DFT results

According to GGA-PBEsol, indium-doped wurtzite AlN (50% of cation sites) (fully relaxed, single Al24In24N48 SQS) has a c-axis longitudinal speed of sound under open-circuit conditions of 7.40 km/s.
At the r²SCAN level, yttrium-doped wurtzite Al0.67Sc0.33N (8.33% of cation sites) ((0001) film, -2% biaxial strain, one Al28Sc16Y4N48 SQS) (remark: not checked against measurements) shows a c-axis longitudinal speed of sound under open-circuit conditions of 8.63 km/s.
According to r2SCAN+rVV10, magnesium-doped wurtzite ZnO (50% of cation sites) ((0001) film, -3% biaxial strain, one Zn24Mg24O48 SQS) (remark: not checked against measurements) has a c-axis longitudinal speed of sound under open-circuit conditions of 7.84 km/s.
At the r2SCAN+rVV10 level, wurtzite AlN co-doped with Zn (8.33% of cation sites) and Hf (8.33% of cation sites) ((0001) film, -1% biaxial strain, one Al40Zn4Hf4N48 SQS) (remark: not checked against measurements) shows a c-axis longitudinal speed of sound under open-circuit conditions of 9.22 km/s.
At the LDA level, wurtzite GaN co-doped with Zn (8.33% of cation sites) and Ta (4.17% of cation sites) (fully relaxed, single Ga42Zn4Ta2N48 SQS) (remark: not checked against measurements) shows a c-axis longitudinal speed of sound under open-circuit conditions of 7.66 km/s.
At the r2SCAN+rVV10 level, gadolinium-doped wurtzite AlN (16.7% of cation sites) ((0001) film, -2% biaxial strain, one Al40Gd8N48 SQS) (remark: not checked against measurements) shows a c-axis longitudinal speed of sound under open-circuit conditions of 8.71 km/s.
At the r²SCAN level, wurtzite GaN co-doped with Sr (4.17% of cation sites) and Si (4.17% of cation sites) (fully relaxed, single Ga44Sr2Si2N48 SQS) (remark: not checked against measurements) shows a c-axis longitudinal speed of sound under open-circuit conditions of 7.93 km/s.
According to r²SCAN, layer-ordered wurtzite AlN with dopants filling adjoining basal planes in succession (Mg on 12.5% and Hf on 12.5% of all cation sites) (fully relaxed Al36Mg6Hf6N48 supercell) has a c-axis longitudinal speed of sound under open-circuit conditions of 8.77 km/s.
At the r²SCAN level, wurtzite AlN with Ca on 8.33% of the cation sites and V on 4.17% of the cation sites (stress-free, one quasi-random Al42Ca4V2N48 cell) shows a c-axis longitudinal speed of sound under open-circuit conditions of 10.08 km/s.
According to HSE, wurtzite AlN co-doped with Sr (8.33% of cation sites) and Hf (8.33% of cation sites) (fully relaxed, single Al40Sr4Hf4N48 SQS) has a c-axis longitudinal speed of sound under open-circuit conditions of 8.58 km/s.
According to r²SCAN, erbium-doped wurtzite GaN (33.3% of cation sites) (fully relaxed, single Ga32Er16N48 SQS) (remark: not checked against measurements) has a c-axis longitudinal speed of sound under open-circuit conditions of 5.77 km/s.
At the r²SCAN level, wurtzite GaN co-doped with Zn (12.5% of cation sites) and Mo (4.17% of cation sites) (fully relaxed, single Ga40Zn6Mo2N48 SQS) (remark: not checked against measurements) shows a c-axis longitudinal speed of sound under open-circuit conditions of 7.58 km/s.